[r²SCAN] Ti4Ga3Si5 [Cm]: d_avg (Ti site to first-shell neighbours) = 2.756 Å